Simulation summary

orthorhombic VO(AsO4) (vanadyl arsenate) (Pnma), hole carriers / HSE06+SOC / Seebeck coefficient at 300 K (doping 1e+18 per cm³): 719 μV/K / Seebeck coefficient at 300 K (doping 1e+19 per cm³): 520 μV/K / Seebeck coefficient at 300 K (doping 1e+20 per cm³): 322 μV/K / Seebeck coefficient at 300 K (doping 1e+21 per cm³): 128 μV/K
monoclinic PtP2O7 (platinum pyrophosphate) (P21/c), hole carriers / HSE06+SOC / Seebeck coefficient at 300 K (doping 1e+18 per cm³): 636 μV/K / Seebeck coefficient at 300 K (doping 1e+19 per cm³): 438 μV/K / Seebeck coefficient at 300 K (doping 1e+20 per cm³): 246 μV/K / Seebeck coefficient at 300 K (doping 1e+21 per cm³): 79 μV/K
tetragonal ordered MgSn0.5Si0.5N2 (I-42m), hole carriers / r2SCAN+SOC / Seebeck coefficient at 300 K (doping 1e+18 per cm³): 636 μV/K / Seebeck coefficient at 300 K (doping 1e+19 per cm³): 437 μV/K / Seebeck coefficient at 300 K (doping 1e+20 per cm³): 239 μV/K / Seebeck coefficient at 300 K (doping 1e+21 per cm³): 61 μV/K
monoclinic ZrCaGe2O7 (C2), n-type conduction / HSE06+SOC / Seebeck coefficient at 300 K (doping 1e+18 per cm³): -404 μV/K / Seebeck coefficient at 300 K (doping 1e+19 per cm³): -213 μV/K / Seebeck coefficient at 300 K (doping 1e+20 per cm³): -69 μV/K